| Crystal | System | Functional | Result |
|---|---|---|---|
| first transition state in the aqueous cleavage of the Si-O bond of Si(CH3)(OH)2-OSiH3 (a cluster model of a low-k organosilicate) by water (helped by F⁻) | 3 further explicit waters, etchant at 1 mol/L, associative path; at this point: Si-O forms | ωB97M-V/SMD//B3LYP-D4 | Si-O Wiberg bond order (bond to the leaving group) 0.63; intrinsic atomic orbital partial charge on the central silicon atom 1.80 e; partial charge on the leaving oxygen from intrinsic atomic orbital analysis -1.03 e; Wiberg bond index of the forming Si–O bond 0.22 |
| third intermediate in the aqueous cleavage of the Si-O bond of Si(OH)3-OSiH3 (a cluster model of SiO2) by water (helped by HF) | 3 further explicit waters, etchant at 1 mol/L, associative path; at this point: adduct | ωB97M-V/SMD//B3LYP-D4 | Si-O Wiberg bond order (bond to the leaving group) 0.34; intrinsic atomic orbital partial charge on the central silicon atom 1.88 e; partial charge on the leaving oxygen from intrinsic atomic orbital analysis -0.85 e |
| third intermediate in the aqueous cleavage of the Si-O bond of SiF3-OGe(OH)3 (a cluster model of SiGe's oxide) by HF | 3 further explicit waters, etchant at 1 mol/L, associative path; at this point: adduct | ωB97M-V/SMD//B3LYP-D4 | Si-O Wiberg bond order (bond to the leaving group) 0.41; intrinsic atomic orbital partial charge on the central silicon atom 2.00 e; partial charge on the leaving oxygen from intrinsic atomic orbital analysis -0.80 e |
| second transition state in the aqueous cleavage of the Si-O bond of Si(OH)2-O in the ring Si(OH)2O(SiH2O)2 (a cluster model of strained SiO2) by acid hydrolysis with H3O⁺ | 3 further explicit waters, etchant at 1 mol/L, associative path; at this point: H transfer | ωB97M-V/SMD//B3LYP-D4 | Si-O Wiberg bond order (bond to the leaving group) 0.43; intrinsic atomic orbital partial charge on the central silicon atom 1.89 e; partial charge on the leaving oxygen from intrinsic atomic orbital analysis -0.90 e |
| first transition state in the aqueous cleavage of the Si-O bond of Si(OH)3-OH by HF with H3PO4 | 3 further explicit waters, etchant at 1 mol/L, its parts already together, associative path; at this point: Si-F forms and H transfer | ωB97M-V/SMD//B3LYP-D4 | Si-O Wiberg bond order (bond to the leaving group) 0.74; intrinsic atomic orbital partial charge on the central silicon atom 1.92 e; partial charge on the leaving oxygen from intrinsic atomic orbital analysis -0.91 e; Wiberg bond index of the forming Si–F bond 0.21 |
| first transition state in the aqueous cleavage of the Si-O bond of Si(CH3)(OH)2-OSi(OH)3 (a cluster model of a low-k organosilicate) by HF2⁻ | 3 further explicit waters, etchant at 1 mol/L, associative path; at this point: Si-F forms and H transfer | ωB97M-V/SMD//B3LYP-D4 | Si-O Wiberg bond order (bond to the leaving group) 0.70; intrinsic atomic orbital partial charge on the central silicon atom 1.81 e; partial charge on the leaving oxygen from intrinsic atomic orbital analysis -1.02 e; Wiberg bond index of the forming Si–F bond 0.24 |
| second transition state in the aqueous cleavage of the Si-O bond of Si(OSiH3)3-OH (a cluster model of SiO2) by HF2⁻ with NH4⁺ | 3 further explicit waters, etchant at 1 mol/L, its parts already together, associative path; at this point: H transfer | ωB97M-V/SMD//B3LYP-D4 | Si-O Wiberg bond order (bond to the leaving group) 0.48; intrinsic atomic orbital partial charge on the central silicon atom 1.90 e; partial charge on the leaving oxygen from intrinsic atomic orbital analysis -0.76 e |
| second intermediate in the aqueous cleavage of the Si-O bond of Si(OH)2-O in the ring Si(OH)2O(SiH2O)3 (a cluster model of SiO2) by HF | 3 further explicit waters, etchant at 1 mol/L, associative path; at this point: adduct | ωB97M-V/SMD//B3LYP-D4 | Si-O Wiberg bond order (bond to the leaving group) 0.34; intrinsic atomic orbital partial charge on the central silicon atom 1.93 e; partial charge on the leaving oxygen from intrinsic atomic orbital analysis -0.86 e; Wiberg bond order of the new Si–F bond 0.54 |
| third transition state in the aqueous cleavage of the Si-O bond of SiF3-OSi(NH2)3 (a cluster model of silicon oxynitride) by HF with H3O⁺ | 3 further explicit waters, etchant at 1 mol/L, its parts already together, associative path; at this point: H transfer | ωB97M-V/SMD//B3LYP-D4 | Si-O Wiberg bond order (bond to the leaving group) 0.48; intrinsic atomic orbital partial charge on the central silicon atom 1.97 e; partial charge on the leaving oxygen from intrinsic atomic orbital analysis -0.99 e |
| third transition state for cleavage of the Si–O bond in the SiO$_{2}$ cluster model SiF$_{3}$-OSi(OH)$_{3}$ by HF$_{2}$⁻ in aqueous solution | 3 further explicit waters, etchant at 1 mol/L, associative path; at this point: H transfer | ωB97M-V/SMD//B3LYP-D4 | Si-O Wiberg bond order (bond to the leaving group) 0.42; intrinsic atomic orbital partial charge on the central silicon atom 2.00 e; partial charge on the leaving oxygen from intrinsic atomic orbital analysis -0.92 e |
| first intermediate in the aqueous cleavage of the Si-O bond of Si(OH)3-OSiH3 (a cluster model of SiO2) by NH2OH (by its O) | 3 further explicit waters, etchant at 1 mol/L, associative path; at this point: adduct | ωB97M-V/SMD//B3LYP-D4 | Si-O Wiberg bond order (bond to the leaving group) 0.59; intrinsic atomic orbital partial charge on the central silicon atom 1.86 e; partial charge on the leaving oxygen from intrinsic atomic orbital analysis -1.04 e |
| first transition state in the aqueous cleavage of the Si-O bond of Si(CH3)(OH)2-OSiH3 (a cluster model of a low-k organosilicate) by NH2O⁻ | 3 further explicit waters, etchant at 1 mol/L, associative path; at this point: Si-O forms | ωB97M-V/SMD//B3LYP-D4 | Si-O Wiberg bond order (bond to the leaving group) 0.60; intrinsic atomic orbital partial charge on the central silicon atom 1.77 e; partial charge on the leaving oxygen from intrinsic atomic orbital analysis -1.04 e; Wiberg bond index of the forming Si–O bond 0.25 |
| transition state in the aqueous cleavage of the Si-O bond of Si(CH3)-O at a corner of the cage Si4O6, whose other corners bear H (a cluster model of a low-k organosilicate) by water (helped by H3PO4) | 3 further explicit waters, etchant at 1 mol/L, direct path with no adduct; at this point: Si-O forms, Si-O breaks and 4 H transfers | ωB97M-V/SMD//B3LYP-D4 | Si-O Wiberg bond order (bond to the leaving group) 0.33; intrinsic atomic orbital partial charge on the central silicon atom 1.76 e; partial charge on the leaving oxygen from intrinsic atomic orbital analysis -0.91 e; Wiberg bond index of the forming Si–O bond 0.42 |
| second TS of H$_{3}$PO$_{4}$-promoted hydrolytic Si–O bond scission in aqueous SiF$_{3}$-OSi(OH)$_{2}$F (a molecular model of SiO$_{2}$) | 3 further explicit waters, etchant at 1 mol/L, associative path; at this point: H transfer | ωB97M-V/SMD//B3LYP-D4 | Si-O Wiberg bond order (bond to the leaving group) 0.66; intrinsic atomic orbital partial charge on the central silicon atom 2.03 e; partial charge on the leaving oxygen from intrinsic atomic orbital analysis -1.02 e |
| second transition state in the aqueous cleavage of the Si-O bond of Si(OH)2-O in the ring Si(OH)2O(SiH2O)4 (a cluster model of SiO2) by F⁻ | 3 further explicit waters, etchant at 1 mol/L, associative path; at this point: Si-O breaks | ωB97M-V/SMD//B3LYP-D4 | Si-O Wiberg bond order (bond to the leaving group) 0.21; intrinsic atomic orbital partial charge on the central silicon atom 1.93 e; partial charge on the leaving oxygen from intrinsic atomic orbital analysis -1.02 e |
| second transition state in the aqueous cleavage of the Si-O bond of Si(OH)-O at a corner of the prism Si6O9, on the edge between its two triangles, whose other corners bear H (a cluster model of SiO2) by HF2⁻ | 3 further explicit waters, etchant at 1 mol/L, associative path; at this point: Si-F forms and H transfer | ωB97M-V/SMD//B3LYP-D4 | Si-O Wiberg bond order (bond to the leaving group) 0.58; intrinsic atomic orbital partial charge on the central silicon atom 1.87 e; partial charge on the leaving oxygen from intrinsic atomic orbital analysis -1.01 e; Wiberg bond index of the forming Si–F bond 0.20 |
| the second transition state in the aqueous cleavage of the Si-O bond of SiF3-OSi(OH)3 (a cluster model of SiO2) by water (helped by NH3) | 3 further explicit waters, etchant at 1 mol/L, associative path; at this point: 2 H transfers | ωB97M-V/SMD//B3LYP-D4 | Si-O Wiberg bond order (bond to the leaving group) 0.69; intrinsic atomic orbital partial charge on the central silicon atom 2.02 e; partial charge on the leaving oxygen from intrinsic atomic orbital analysis -1.03 e |
| the second transition state in the aqueous cleavage of the Si-O bond of Si(OH)3-OSiH3 (a cluster model of SiO2) by HF2⁻ | 2 further explicit waters, etchant at 1 mol/L, associative path; at this point: H transfer | ωB97M-V/SMD//B3LYP-D4 | Si-O Wiberg bond order (bond to the leaving group) 0.39; intrinsic atomic orbital partial charge on the central silicon atom 1.91 e; partial charge on the leaving oxygen from intrinsic atomic orbital analysis -0.92 e |
| first transition state in the aqueous cleavage of the Si-O bond of Si(CH3)2(CH2OC(O)(C(CH3)(=CH2)))-OCH3 by acid hydrolysis with H3O⁺ | 3 further explicit waters, etchant at 1 mol/L, associative path; at this point: Si-O forms and H transfer | ωB97M-V/SMD//B3LYP-D4 | Si-O Wiberg bond order (bond to the leaving group) 0.49; intrinsic atomic orbital partial charge on the central silicon atom 1.49 e; partial charge on the leaving oxygen from intrinsic atomic orbital analysis -0.57 e; Wiberg bond index of the forming Si–O bond 0.18 |
| 1st TS for Si-O cleavage with NH$_{2}$O⁻(aq) as the etching species and the Si(OSiH$_{3}$)(OH)$_{2}$-OSiH$_{3}$ cluster standing in for SiO$_{2}$ | 3 further explicit waters, etchant at 1 mol/L, associative path; at this point: Si-O forms | ωB97M-V/SMD//B3LYP-D4 | Si-O Wiberg bond order (bond to the leaving group) 0.68; intrinsic atomic orbital partial charge on the central silicon atom 1.88 e; partial charge on the leaving oxygen from intrinsic atomic orbital analysis -1.02 e; Wiberg bond index of the forming Si–O bond 0.19 |
| intermediate minimum on the reaction profile for Si–O scission by the F⁻ anion in the water-solvated SiO$_{2}$ model cluster Si(OH)$_{2}$F-OSiH$_{3}$ | 3 further explicit waters, etchant at 1 mol/L, associative path; at this point: adduct | ωB97M-V/SMD//B3LYP-D4 | Si-O Wiberg bond order (bond to the leaving group) 0.66; intrinsic atomic orbital partial charge on the central silicon atom 1.94 e; partial charge on the leaving oxygen from intrinsic atomic orbital analysis -1.03 e |
| the third transition state in the aqueous cleavage of the Si-O bond of Si(OSiH3)2(OCH3)-OSiH3 (a cluster model of SiO2) by water (helped by H3PO4) | 3 further explicit waters, etchant at 1 mol/L, associative path; at this point: H transfer | ωB97M-V/SMD//B3LYP-D4 | Si-O Wiberg bond order (bond to the leaving group) 0.72; intrinsic atomic orbital partial charge on the central silicon atom 1.88 e; partial charge on the leaving oxygen from intrinsic atomic orbital analysis -1.01 e |
| first transition state for H$_{2}$SO$_{4}$-assisted hydrolysis of the Si–O bond in Si(OH)$_{3}$-OSi(OH)$_{3}$ (SiO$_{2}$ cluster model) in aqueous solution | 3 further explicit waters, etchant at 1 mol/L, its parts already together, associative path; at this point: Si-O forms | ωB97M-V/SMD//B3LYP-D4 | Si-O Wiberg bond order (bond to the leaving group) 0.68; intrinsic atomic orbital partial charge on the central silicon atom 1.91 e; partial charge on the leaving oxygen from intrinsic atomic orbital analysis -1.02 e; Wiberg bond index of the forming Si–O bond 0.25 |
| the third intermediate in the aqueous cleavage of the Si-O bond of SiF3-OSiH3 (a cluster model of SiO2) by HO2⁻ (keeping its O-O bond) | 3 further explicit waters, etchant at 1 mol/L, associative path; at this point: adduct | ωB97M-V/SMD//B3LYP-D4 | Si-O Wiberg bond order (bond to the leaving group) 0.59; intrinsic atomic orbital partial charge on the central silicon atom 1.95 e; partial charge on the leaving oxygen from intrinsic atomic orbital analysis -1.00 e |
| the second transition state in the aqueous cleavage of the Si-O bond of Si(OSiH3)(OH)2-OSiH3 (a cluster model of SiO2) by HF with acetic acid | 3 further explicit waters, etchant at 1 mol/L, its parts already together, associative path; at this point: H transfer | ωB97M-V/SMD//B3LYP-D4 | Si-O Wiberg bond order (bond to the leaving group) 0.43; intrinsic atomic orbital partial charge on the central silicon atom 1.91 e; partial charge on the leaving oxygen from intrinsic atomic orbital analysis -0.89 e |
| the first intermediate in the aqueous cleavage of the Si-O bond of Si(OCH3)2(CH2OC(O)(C(CH3)(=CH2)))-OCH3 by acid hydrolysis with H3O⁺ | 3 further explicit waters, etchant at 1 mol/L, associative path; at this point: adduct | ωB97M-V/SMD//B3LYP-D4 | Si-O Wiberg bond order (bond to the leaving group) 0.74; intrinsic atomic orbital partial charge on the central silicon atom 1.74 e; partial charge on the leaving oxygen from intrinsic atomic orbital analysis -0.75 e |
| third intermediate in the aqueous cleavage of the Si-O bond of Si(OH)3-OB(OH)3⁻ (a cluster model of borosilicate glass) by HF with H3O⁺ | 3 further explicit waters, etchant at 1 mol/L, its parts already together, associative path; at this point: adduct | ωB97M-V/SMD//B3LYP-D4 | Si-O Wiberg bond order (bond to the leaving group) 0.42; intrinsic atomic orbital partial charge on the central silicon atom 1.94 e; partial charge on the leaving oxygen from intrinsic atomic orbital analysis -0.73 e; Wiberg bond order of the new Si–F bond 0.52 |
| third transition state in the aqueous cleavage of the Si-O bond of Si(OH)F2-OSiH3 (a cluster model of SiO2) by HF with H3O⁺ | 3 further explicit waters, etchant at 1 mol/L, its parts already together, associative path; at this point: Si-O breaks | ωB97M-V/SMD//B3LYP-D4 | Si-O Wiberg bond order (bond to the leaving group) 0.10; intrinsic atomic orbital partial charge on the central silicon atom 2.10 e; partial charge on the leaving oxygen from intrinsic atomic orbital analysis -0.89 e |
| second intermediate state on the reaction path for Si–O bond rupture by H$_{3}$PO$_{4}$ in water-solvated SiF$_{3}$-OSi(OH)$_{2}$F (cluster model for SiO$_{2}$) | 3 further explicit waters, etchant at 1 mol/L, associative path; at this point: adduct | ωB97M-V/SMD//B3LYP-D4 | Si-O Wiberg bond order (bond to the leaving group) 0.57; intrinsic atomic orbital partial charge on the central silicon atom 1.96 e; partial charge on the leaving oxygen from intrinsic atomic orbital analysis -1.04 e |
| TS2 structure on the Si–O cleavage pathway of Si(OSiH$_{3}$)(OH)$_{2}$-OSiH$_{3}$ (a molecular model of SiO$_{2}$) reacting with HF in water | 2 further explicit waters, etchant at 1 mol/L, associative path; at this point: H transfer | ωB97M-V/SMD//B3LYP-D4 | Si-O Wiberg bond order (bond to the leaving group) 0.45; intrinsic atomic orbital partial charge on the central silicon atom 1.91 e; partial charge on the leaving oxygen from intrinsic atomic orbital analysis -0.93 e |
| fourth transition state in the aqueous cleavage of the Si-O bond of Si(NH2)(OH)2-OSiH3 (a cluster model of silicon oxynitride) by HF | 3 further explicit waters, etchant at 1 mol/L, associative path; at this point: Si-O breaks | ωB97M-V/SMD//B3LYP-D4 | Si-O Wiberg bond order (bond to the leaving group) 0.21; intrinsic atomic orbital partial charge on the central silicon atom 1.87 e; partial charge on the leaving oxygen from intrinsic atomic orbital analysis -0.87 e |
| second intermediate in the aqueous cleavage of the Si-O bond of SiH-O at a corner of the cage Si4O6, whose other corners bear H (a cluster model of hydrogen silsesquioxane) by OH⁻ | 3 further explicit waters, etchant at 1 mol/L, associative path; at this point: adduct | ωB97M-V/SMD//B3LYP-D4 | Si-O Wiberg bond order (bond to the leaving group) 0.46; intrinsic atomic orbital partial charge on the central silicon atom 1.58 e; partial charge on the leaving oxygen from intrinsic atomic orbital analysis -1.03 e |